DFT results

With r2SCAN, we obtain for rhombohedral MgZr2N [#160] a real permittivity ε′ at 633 nm of 0.50 and an imaginary part of the dielectric function at 633 nm of 15. Calculations on monoclinic dibarium germanate [#14] with r²SCAN+SOC yield an energy separation of the spin-split valence bands of 0.00 meV, a valence-band spin-splitting constant of 0.00 eV Å, a SOC-induced conduction-band spin splitting of 0.00 meV and a spin-splitting coefficient α_CB of 0.00 eV Å. Calculations on RbBaHgBr5 [C2/c] with r²SCAN+rVV10 yield a mean Rb Bader volume of 30.8 Å^3, a mean Ba Bader volume of 28.7 Å^3, a mean Hg Bader volume of 26.7 Å^3 and a mean Br Bader volume of 44.8 Å^3. Calculations on hexagonal Sc8CoZn3 [#186] with r2SCAN yield an EFG tensor eigenvalue V_zz for Co of 3.32 ×10²¹ V/m², an electric field gradient asymmetry η at the cobalt nucleus of 0.00, a modulus of the cobalt nuclear quadrupole coupling e²Qq/h of 33.7 MHz, a highest nuclear quadrupole resonance frequency of cobalt of 7.23 MHz, an EFG tensor eigenvalue V_zz for Zn of 2.12 ×10²¹ V/m² and an electric field gradient asymmetry η at the zinc nucleus of 0.25. Calculations on monoclinic AuSb5 [#12] with r²SCAN+rVV10 yield a shear modulus μ of 26.9 GPa, a tensile modulus of 71.2 GPa, a Poisson's ratio ν of 0.32, a calculated density of 8.34 g/cm³, a bulk modulus of 66.5 GPa and a Ranganathan–Ostoja-Starzewski anisotropy index of 1.4. Calculations on SrAgSBr [R-3m] with r²SCAN+rVV10 yield a mean Ag Bader volume of 20.8 Å^3, a mean Sr Bader volume of 18.5 Å^3, a mean S Bader volume of 26.4 Å^3 and a mean Br Bader volume of 41.5 Å^3. With r2SCAN, we obtain for CdGa2SiO6 [C2/c] a shortest Si–O bond length of 1.62 angstrom, a shortest Ga–O bond length of 1.85 angstrom and a shortest Cd–O bond length of 2.27 angstrom. Calculations on RaAl4 [I4/mmm] with r2SCAN yield a formation energy of -0.19 eV atom⁻¹.